Calculated properties

Task: estimate the DFT-PBE result for the (010) surface of Ga$_{3}$PSb$_{2}$ (#44) (19.0 Å thick).
Answer: mean nearest-neighbour distance 2.490 Å, film thickness t from the outermost nuclear positions 17.37 Å and separation of the closest pair of atoms 2.362 Å

Q: What does DFT-PBE give for the (100) surface of PbSi2Ge3 (I-4m2) (6.2 Å film)?
A: The mean nearest-neighbour distance is 2.558 Å, the film thickness t from the outermost nuclear positions is 4.654 Å and the separation of the closest pair of atoms is 2.434 Å.

Task: estimate the DFT-PBE result for a sheet of Zr4Te3SSe4.
Answer: mean nearest-neighbour distance 2.704 Å, separation of the outermost nuclei along the surface normal 3.443 Å, unit-cell edge length a 7.681 Å, mean bond length at the S site for 3-fold coordination 2.563 Å and mean bond length at the Te site for 3-fold coordination 2.935 Å

Task: estimate the DFT-PBE result for the (110) surface of chalcopyrite LiInTe$_{2}$ (9.2 Å thick).
Answer: mean nearest-neighbour distance 2.748 Å, film thickness t from the outermost nuclear positions 7.667 Å and separation of the closest pair of atoms 2.677 Å